At the hybrid DFT (HSE06) level, an O vacancy with added 2 F near the interface of Al2O3 on GaN(0001) (1.1 Å into the amorphous Al2O3 from interface 2, the N face, (000-1), of GaN against Al2O3) (remark: one site in one model; a nearby site is lower; a lower state of another sort isn't counted; a lower structure may be missing; not checked against measurements) shows a binding energy (positive if bound) relative to 2 separate atoms of interstitial F 5.2 Å into the amorphous Al2O3 (Fermi level at the VBM of GaN) of 3.60 eV.